| compound | symmetry | case | method | remark | result | measured |
|---|---|---|---|---|---|---|
| rhombohedral zirconium disulfide | R3̄m | two-dimensional crystal, thickness of 4 layers | r²SCAN+D3(BJ) | - | theoretical E_g^dir 1.949 eV | - |
| cubic Li₃Tl | Fm3̄m | V_Li× defect (next to 8 Li), 32-site supercell | hybrid DFT (HSE06) | - | electronic DOS in a window of about ±0.4 eV centered on the Fermi energy 0.339 states/eV per atom | - |
| orthorhombic MnAlSi | Pnma | Si_Mn× defect, vs. pure elements, 24 atoms/cell | DFT (r2SCAN) | - | formation energy 4.51 eV | - |
| orthorhombic TiMo₂TaSi₄ | Pmm2 | V_Si× defect (next to 2 Mo, 6 Si, 2 Ta and 2 Ti), vs. pure elements, 32 atoms/cell | DFT (r2SCAN) | - | formation energy 1.76 eV | - |
| monoclinic manganese disulfide | Pm | Hᵢ× defect, 24-atom cell, Mn-rich growth conditions | r²SCAN+rVV10 | doubtful | formation energy 0.34 eV | - |
| monoclinic HPbSeBr | C2/m | V_Pb× defect, vs. pure elements, 24 atoms/cell | mBEEF | doubtful: it includes the strain energy of another functional's geometry | formation energy 2.19 eV | - |
| Sc4InGaN2 | P-6m2 | (11-20) surface, 8.0 Å film | HISS | - | electron work function 2.96 eV | - |
| triclinic ZnN₆ | P1 | C_N defect (site 5 of 8), substitution level 1/24 | r²SCAN+D3(BJ) | - | total magnetic moment per cell 1 μB; largest local magnetic moment (spin contribution) 0.299 μB | - |
| Y3Co2Sn3 | C2/m | - | MACE-MPA-0 (machine-learned potential) | - | bulk modulus K 73 GPa | - |
| Ir6NiGa5 | - | (001) film, about 13 Å thick ({110} on the underlying cubic axes), with In for the outermost Ga | TM | - | theoretical band-gap energy 0.00 eV | - |
| rhombohedral Ta₂AlC | R3m | (112̄0) surface plane, 6.1-Å-thick slab | hybrid DFT (HSE06) | - | theoretical band-gap energy 0.00 eV | bulk Ta2AlC (211 MAX phase, P63/mmc): band gap 0 eV (a metal, no gap) |
| LiSn₃BiTe₅ | - | film with its surfaces parallel to the (112̄0) planes, roughly 9 angstroms thick, using the ordered phase's crystallographic axes | DFT-PBEsol | - | conduction band minimum below the vacuum level 4.02 eV | - |
| monoclinic Cs₄CrSe₂S₂ | C2 | - | PET-OMat-S (machine-learned potential) | - | transverse acoustic velocity v_T in polycrystalline form 1.210 km s⁻¹; elastic Debye temperature θ_D 117.5 K | - |
| LaCu3Ge2 | P63/mmc | - | DFT (LDA) | - | electronic DOS in a window of about ±0.4 eV centered on the Fermi energy 0.378 states/eV per atom | - |
| Ti4GaGeN2 | P-6m2 | - | r²SCAN+rVV10+SOC | - | electronic DOS in a window of about ±0.4 eV centered on the Fermi energy 0.464 states/eV per atom | - |
| double perovskite Ba₂CaTeO₆ | - | (1 1 0) surface plane, 5.9-Å-thick slab | DFT (r2SCAN) | - | IP 5.23 eV | - |
| triclinic SnGeS₂Se₂ | P1 | - | rev-vdW-DF2 | - | V/N 23.0 Å^3/atom | - |
| CaY2Se4 | Imma | P substituting for Se (4-fold site), 1 in 32 | DFT (r2SCAN) | - | lattice constant a 8.316 Å; lattice constant b 8.307 Å; lattice parameter c 11.49 Å; average of the 4 shortest interatomic distances from the doping site 2.825 Å; volumetric strain based on volume per atom 0.027 % | - |
| orthorhombic Zr₅Ge₃ | Fmmm | - | DFT-PBEsol | - | electronic DOS in a window of about ±0.4 eV centered on the Fermi energy 0.897 states/eV per atom | - |
| monoclinic CdZn₂Te₃ | Cm | Li_Zn defect, substitution level 1/10 | DFT (r2SCAN) | - | lattice constant a 7.642 Å; lattice constant b 13.30 Å; lattice parameter c 4.402 Å; average of the 4 shortest interatomic distances from the doping site 2.699 Å; volumetric strain based on volume per atom -0.005 % | - |
| tetragonal V₃Pd₂ | I4/mmm | Vac_Pd× defect, 25-site supercell | TM | - | electronic DOS in a window of about ±0.4 eV centered on the Fermi energy 0.945 states/eV per atom | - |
| tetragonal indium bismuthide | I4/m | (1 0 0) surface plane, 12.0-Å-thick slab | DFT (LDA) | - | surface energy 0.39 J/m² | - |
| germanium nitride | - | film with its surfaces parallel to the (0001) planes, thickness of about 8 Å, with substitution of the outermost N by Sb | HSEsol | - | theoretical band-gap energy 1.33 eV | - |
| rhombohedral K₃Na₃Nb₈P₅O₃₅ | R32 | Cl_O defect (site 6 of 7), substitution level 1/35 | hybrid DFT (HSE06) | doubtful: the average over energy may be far from the value at the Fermi level itself, and can even change the other way | electronic DOS in a window of about ±0.4 eV centered on the Fermi energy 0.117 states/eV per atom | - |